crystal  case  theory  remark  intrinsic coercive field for forward switching, from the steepest slope of the energy path [MV/cm]  intrinsic coercive field from the maximum slope of the switching path, backward [MV/cm]
wurtzite GaN containing 16.7 at.% scandium relative to total cations  (0001)-oriented film at +1% epitaxial strain, biaxial, one Ga40Sc8N48 special quasirandom structure, uniform switching through the hexagonal layered (h-BN-type) phase  PBEsol  the same calculation in r2SCAN+rVV10 missed its lab check; real films switch at far lower fields  29.7  29.9
polar orthorhombic ZrO2 (space group 29) with cation-site Mg at 3.12% and compensating O vacancies on 1.56% of the O sublattice  uniform switching through the tetragonal structure, (111) film, ε_biax = +1%, one quasirandom Zr31MgO63 cell  r²SCAN+rVV10  this method missed its lab check; real films switch at far lower fields  8.0  6.1
polar orthorhombic ZrO2 (space group 29) with cation-site Y at 6.25% and compensating O vacancies on 1.56% of the O sublattice  (111) film, 0% biaxial strain, Zr30Y2O63 SQS cell, homogeneous polarization switching via Pbcm with O crossing the cation planes  r2SCAN  the same calculation in r2SCAN+rVV10 missed its lab check; real films switch at far lower fields  16.3  15.3
polar orthorhombic (Pca2_1) Hf0.5Zr0.5O2, Al on 6.25% of cation sites, compensating O vacancies on 1.56% of O sites, uncompensated O vacancies on 1.56% of O sites  0 GPa, one Hf15Zr15Al2O62 quasirandom supercell, spatially uniform +P to −P switching, cross-plane oxygen motion through Pbcm  r2SCAN  the same calculation in r2SCAN+rVV10 missed its lab check; real films switch at far lower fields  17.1  15.2
AlN (wurtzite), Zn content 25% and Hf content 25% of cation sites  zero external stress, single Al24Zn12Hf12N48 SQS cell, concerted ferroelectric switching via layered hexagonal geometry  LDA  the same calculation in r2SCAN+rVV10 missed its lab check; real films switch at far lower fields  11.7  12.7
polar orthorhombic HfO2 (space group 29) with cation-site Mg at 3.12% and compensating O vacancies on 1.56% of the O sublattice  (111) film, +3% biaxial strain, Hf31MgO63 SQS cell, homogeneous polarization switching via Pbcm with O crossing the cation planes  LDA  the same calculation in r2SCAN+rVV10 missed its lab check; real films switch at far lower fields  20.9  19.6
polar orthorhombic (Pca21) Hf0.5Zr0.5O2 with Mg on 3.12% of the cation sites and compensating vacancies on 1.56% of the O sites  (111) film at -1% biaxial strain, one quasi-random Zr16Hf15MgO63 cell, uniform polarization reversal with the polar and spacer layers swapping roles  LDA  the same calculation in r2SCAN+rVV10 missed its lab check; real films switch at far lower fields  10.5  8.7
polar orthorhombic (Pca21) HfO2 with La on 6.25% of the cation sites and W on 3.12% of the cation sites  stress-free, one quasi-random Hf29La2WO64 cell, uniform polarization reversal with the polar and spacer layers swapping roles  PBEsol  the same calculation in r2SCAN+rVV10 missed its lab check; another path to the same state is lower; real films switch at far lower fields  11.2  12.3
wurtzite-structure AlN with an overall cation-site La fraction of 16.7% and the dopants filling adjacent cation layers along c in turn  mechanically free, Al40La8N48 cell, homogeneous polarity inversion along the layered hexagonal pathway  r²SCAN+rVV10  this method missed its lab check; real films switch at far lower fields  35.6  35.4
polar orthorhombic (Pca21) ZrO2 with Ge on 3.12% of the cation sites  0 GPa, one Zr31GeO64 quasirandom supercell, spatially uniform +P to −P switching, cross-plane oxygen motion through Pbcm  LDA  the same calculation in r2SCAN+rVV10 missed its lab check; real films switch at far lower fields  14.7  14.7
wurtzite Al0.67Sc0.33N with Ge on 18.8% of the cation sites and compensating vacancies on 6.25% of the cation sites  stress-free, one quasi-random Al20Sc16Ge9N48 cell, uniform polarization reversal through the layered hexagonal structure  PBEsol  the same calculation in r2SCAN+rVV10 missed its lab check; real films switch at far lower fields  12.1  13.9
wurtzite GaN containing 8.33 at.% lutetium relative to total cations  (0001)-oriented film at -1% epitaxial strain, biaxial, one Ga44Lu4N48 special quasirandom structure, uniform switching through the hexagonal layered (h-BN-type) phase  LDA  the same calculation in r2SCAN+rVV10 missed its lab check; real films switch at far lower fields  45.4  45.4
HfO2 (polar orthorhombic, Pca2_1) co-doped with Gd on 6.25% and Ti on 3.12% of cation sites, with charge-compensating vacancies on 1.56% of the O sublattice  0 GPa, one Hf29Gd2TiO63 quasirandom supercell, spatially uniform +P to −P switching, cross-plane oxygen motion through Pbcm  r²SCAN+rVV10  this method missed its lab check; real films switch at far lower fields  16.6  19.0
polar orthorhombic Hf0.5Zr0.5O2 (space group 29) with cation-site Ba at 3.12% and compensating O vacancies on 1.56% of the O sublattice  no applied stress, Zr16Hf15BaO63 quasirandom supercell (one configuration), homogeneous reversal via polar-spacer layer interchange  LDA  the same calculation in r2SCAN+rVV10 missed its lab check; real films switch at far lower fields  11.2  9.4
polar orthorhombic (Pca21) ZrO2 with Ce on 12.5% of the cation sites, with the dopants clustered on neighbouring sites  stress-free, Zr28Ce4O64 cell, uniform polarization reversal through the tetragonal structure  r2SCAN  the same calculation in r2SCAN+rVV10 missed its lab check; real films switch at far lower fields  6.7  6.7
polar orthorhombic (Pca21) Hf0.5Zr0.5O2 with Ge on 6.25% of the cation sites  ε = -2% (biaxial), (111) film, Hf15Zr15Ge2O64 SQS supercell, uniform P reversal, spacer and polar layers trading places  PBEsol  the same calculation in r2SCAN+rVV10 missed its lab check; real films switch at far lower fields  7.2  6.3
polar orthorhombic (Pca21) HfO2 with Pb on 9.38% of the cation sites and compensating vacancies on 4.69% of the O sites  stress-free, one quasi-random Hf29Pb3O61 cell, uniform polarization reversal with the polar and spacer layers swapping roles  r2SCAN  the same calculation in r2SCAN+rVV10 missed its lab check; real films switch at far lower fields  9.6  5.6
La,Nb-codoped polar orthorhombic HfO2 (Pca2₁) with 12.5% La and 12.5% Nb on the cation sites  zero pressure, single Hf24La4Nb4O64 SQS realization, uniform (no nucleation or domain walls) switching through the tetragonal phase  r²SCAN+rVV10  this method missed its lab check; real films switch at far lower fields  5.6  9.6
polar orthorhombic (Pca21) ZrO2 with Ge on 6.25% of the cation sites  uniform switching through the tetragonal structure, (001) film, ε_biax = -3%, one quasirandom Zr30Ge2O64 cell  r2SCAN  the same calculation in r2SCAN+rVV10 missed its lab check; real films switch at far lower fields  8.8  9.0
Lu,Ta-codoped polar orthorhombic ZrO2 (Pca2₁) with 6.25% Lu and 6.25% Ta on the cation sites  no applied stress, Zr28Lu2Ta2O64 quasirandom supercell (one configuration), homogeneous reversal via polar-spacer layer interchange  PBEsol  the same calculation in r2SCAN+rVV10 missed its lab check; another path to the same state is lower; real films switch at far lower fields  14.1  14.6
HfO2 (polar orthorhombic, Pca2_1) co-doped with La on 6.25% and Gd on 6.25% of cation sites, with charge-compensating vacancies on 3.12% of the O sublattice  no applied stress, Hf28La2Gd2O62 quasirandom supercell (one configuration), homogeneous reversal via polar-spacer layer interchange  r²SCAN+rVV10  this method missed its lab check; includes an atom's hop to another site; real films switch at far lower fields  13.1  8.1
wurtzite AlN containing 4.17 at.% boron relative to total cations  (0001)-oriented film at +1% epitaxial strain, biaxial, one Al46B2N48 special quasirandom structure, uniform switching through the hexagonal layered (h-BN-type) phase  r2SCAN  the same calculation in r2SCAN+rVV10 missed its lab check; real films switch at far lower fields  34.5  34.4
wurtzite GaN with B on 8.33% of the cation sites  (0001) film at 0% biaxial strain, one quasi-random Ga44B4N48 cell, uniform polarization reversal through the layered hexagonal structure  LDA  the same calculation in r2SCAN+rVV10 missed its lab check; real films switch at far lower fields  40.9  41.7
polar orthorhombic (Pca21) Hf0.5Zr0.5O2 with Te on 3.12% of the cation sites  no applied stress, Zr16Hf15TeO64 quasirandom supercell (one configuration), homogeneous reversal via polar-spacer layer interchange  LDA  the same calculation in r2SCAN+rVV10 missed its lab check; another path to the same state is lower; real films switch at far lower fields  20.5  20.8
wurtzite Al0.67Sc0.33N with Ga on 8.33% of the cation sites  (0001) film at -3% biaxial strain, one quasi-random Al28Sc16Ga4N48 cell, uniform polarization reversal through the layered hexagonal structure  LDA  the same calculation in r2SCAN+rVV10 missed its lab check; real films switch at far lower fields  34.0  34.4
polar orthorhombic (Pca21) ZrO2 with Si on 6.25% of the cation sites  uniform switching through the tetragonal structure, (111) film, ε_biax = +1%, one quasirandom Zr30Si2O64 cell  PBEsol  the same calculation in r2SCAN+rVV10 missed its lab check; the polar phase is strongly distorted; real films switch at far lower fields  11.0  22.8
AlN (wurtzite), Ca content 8.33% and Si content 8.33% of cation sites  (0001)-oriented film at 0% epitaxial strain, biaxial, one Al40Ca4Si4N48 special quasirandom structure, uniform switching through the hexagonal layered (h-BN-type) phase  r2SCAN  the same calculation in r2SCAN+rVV10 missed its lab check; real films switch at far lower fields  41.1  41.7
polar orthorhombic Hf0.5Zr0.5O2 (space group 29) with cation-site Ga at 6.25% and compensating O vacancies on 1.56% of the O sublattice  zero pressure, single Hf15Zr15Ga2O63 SQS realization, uniform (no nucleation or domain walls) switching through the tetragonal phase  r²SCAN+rVV10  this method missed its lab check; the tetragonal structure is distorted; real films switch at far lower fields  8.3  4.9
ZrO2 (polar orthorhombic, Pca2_1) co-doped with Y on 3.12% and Sc on 3.12% of cation sites, with charge-compensating vacancies on 1.56% of the O sublattice  zero pressure, single Zr30YScO63 SQS realization, uniform (no nucleation or domain walls) switching through the tetragonal phase  PBEsol  the same calculation in r2SCAN+rVV10 missed its lab check; real films switch at far lower fields  8.4  7.4
AlN (wurtzite), Ca content 25% and Zr content 25% of cation sites  zero external stress, single Al24Ca12Zr12N48 SQS cell, concerted ferroelectric switching via layered hexagonal geometry  PBEsol  the same calculation in r2SCAN+rVV10 missed its lab check; real films switch at far lower fields  9.4  9.4
polar orthorhombic Hf0.5Zr0.5O2 (space group 29) with cation-site Be at 3.12% and compensating O vacancies on 1.56% of the O sublattice  0 GPa, one Zr16Hf15BeO63 quasirandom supercell, spatially uniform +P to −P switching, cross-plane oxygen motion through Pbcm  LDA  the same calculation in r2SCAN+rVV10 missed its lab check; real films switch at far lower fields  15.1  15.2
polar orthorhombic HfO2 (space group 29) with cation-site Ca at 3.12% and compensating O vacancies on 1.56% of the O sublattice  0 GPa, one Hf31CaO63 quasirandom supercell, spatially uniform +P to −P switching, cross-plane oxygen motion through Pbcm  r²SCAN+rVV10  this method missed its lab check; real films switch at far lower fields  18.4  18.3